{"formula": "Mo", "sg": "#229", "case": "F(off-centre, vacant Mo site)–S(Mo site) pair, 108-site supercell", "xc": "r2SCAN meta-GGA", "remark": "the two sharing one site, which wasn't tried, may be lower", "F-S distance (in the most stable configuration found) [Å]": 2.67}